Simulation summary

We ran HSE03 on Co₂Fe₃Ni (space group P2/m) (remark: doubtful: the cell isn't fully relaxed) and found that its electronic DOS in a window of about ±0.4 eV centered on the Fermi energy is 0.332 states/eV per atom, its spin polarisation near the Fermi level is -29.23 % and its largest single-site spin moment (m_max) is 3.401 μ_B.

We ran DFT (r2SCAN) on ZrTe2 (space group Fd-3m) (on the lattice of TiTe2) and found that its electronic DOS in a window of about ±0.4 eV centered on the Fermi energy is 0.233 states/eV per atom.

When CaMo₂O₅ (space group P2₁/m) is calculated with SOGGA, the electronic DOS in a window of about ±0.4 eV centered on the Fermi energy is 0.440 states/eV per atom.

When MoRu₂Si (space group P4/mmm) is calculated with DFT (LDA), the electronic DOS in a window of about ±0.4 eV centered on the Fermi energy is 0.626 states/eV per atom.

When LaPt₂ScZn (space group F222) is calculated with DFT (r2SCAN), the electronic DOS in a window of about ±0.4 eV centered on the Fermi energy is 0.657 states/eV per atom.

We ran DFT (r2SCAN) on CaLa2InN (space group P4/mmm) and found that its electronic DOS in a window of about ±0.4 eV centered on the Fermi energy is 0.409 states/eV per atom and its frequency of the highest optical mode at Γ in the computed cell is 368.8 cm-1.

When Ca₂GaIrRuSi (space group Pmm2) is calculated with r²SCAN+rVV10, the electronic DOS in a window of about ±0.4 eV centered on the Fermi energy is 0.334 states/eV per atom.

When Cu₄ScTiZr₆ (space group I4mm) is calculated with hybrid DFT (HSE06), the electronic DOS in a window of about ±0.4 eV centered on the Fermi energy is 0.461 states/eV per atom.

We ran BLYP on Au₂Pt₃Rh₃Zn₄ (space group I4/mmm) and found that its electronic DOS in a window of about ±0.4 eV centered on the Fermi energy is 0.688 states/eV per atom.

When Be (space group P6₃/mmc) is calculated with DFT (PBEsol), the electronic DOS in a window of about ±0.4 eV centered on the Fermi energy is 0.064 states/eV per atom.

When Tl2O2ClI (space group Pmm2) is calculated with rVV10, the electronic DOS in a window of about ±0.4 eV centered on the Fermi energy is 0.207 states/eV per atom and the frequency of the highest optical mode at Γ in the computed cell is 509.2 cm-1.

We ran DFT (LDA) on Ca₂NNiPt (space group P4/mmm) and found that its electronic DOS in a window of about ±0.4 eV centered on the Fermi energy is 0.396 states/eV per atom.

When AgGaSrZn (space group Cm) is calculated with DFT (PBEsol) (remark: doubtful: it relaxed to a cell whose proportions differ from the given one's by over 8%), the electronic DOS in a window of about ±0.4 eV centered on the Fermi energy is 0.482 states/eV per atom and the frequency of the highest optical mode at Γ in the computed cell is 198.3 cm-1.

When AlCaLaSi (space group Amm2) is calculated with DFT (r2SCAN), the electronic DOS in a window of about ±0.4 eV centered on the Fermi energy is 0.520 states/eV per atom and the frequency of the highest optical mode at Γ in the computed cell is 333.9 cm-1.

When Ga3NSb2 (space group Pmm2) (on the lattice of Ga3NAs2) is calculated with rev-vdW-DF2, the electronic DOS in a window of about ±0.4 eV centered on the Fermi energy is 0.199 states/eV per atom.

We ran SCAN+rVV10 on CoNiS₂ (space group P-4m2) and found that its electronic DOS in a window of about ±0.4 eV centered on the Fermi energy is 0.652 states/eV per atom, its spin polarisation near the Fermi level is 3.89 % and its largest single-site spin moment (m_max) is 1.860 μ_B.